Simulation summary

hexagonal BiInAu (space group P6₃mc, #186), (112̄0) slab, t_film = 6.7 Å
functional: HSE
remark: doubtful: it includes the strain energy of another functional's geometry
surface formation energy: 0.43 J/m^2

MgPdAuZn (space group F-43m), (110) surface, 11.1 Å film
functional: r2SCAN+SOC
surface formation energy: 1.07 J/m^2

monoclinic Ru₂Si (space group C2/m, #12), (001) slab, t_film = 10.8 Å
functional: r²SCAN
surface formation energy: 2.58 J/m^2

monoclinic Pt₃V (space group P2₁/m, #11), (100) slab, t_film = 9.4 Å
functional: r2SCAN+rVV10
surface formation energy: 2.37 J/m^2

tetragonal Au₂InSb (space group P4/mmm, #123), (110) slab, t_film = 5.6 Å
functional: r2SCAN+SOC
remark: doubtful: it includes the strain energy of another functional's geometry
surface formation energy: 0.49 J/m^2

rhombohedral Zn₂Cd₂S₃Se (space group R3m, #160), (112̄0) slab, t_film = 6.0 Å
functional: r2SCAN+D4
surface formation energy: 0.57 J/m^2

monoclinic BiFeSc₄ (space group C2/c, #15), (001) slab, t_film = 10.3 Å
functional: GGA-PBEsol
surface formation energy: 1.41 J/m^2

cubic InIr₂Mg (space group Fm3̄m, #225), (110) slab, t_film = 8.9 Å
functional: HISS
remark: doubtful: it includes the strain energy of another functional's geometry
surface formation energy: 2.03 J/m^2

orthorhombic antiperovskite Sr₃SiO, (001) slab, t_film = 10.6 Å
functional: SevenNet-0 (machine-learned potential)
remark: doubtful
surface formation energy: 0.25 J/m^2

BaAu2Si (space group I41/amd), (110) surface, 5.6 Å film
functional: SevenNet-0 (machine-learned potential)
surface formation energy: 0.51 J/m^2

trigonal Zr₂HfS₆ (space group P3̄m1, #164), (112̄0) slab, t_film = 7.0 Å
functional: r²SCAN
surface formation energy: 0.13 J/m^2

orthorhombic TiWHf₂O₈ (space group Imm2, #44), (010) slab, t_film = 10.1 Å
functional: DFT-LDA
remark: doubtful: it includes the strain energy of another functional's geometry
surface formation energy: 1.01 J/m^2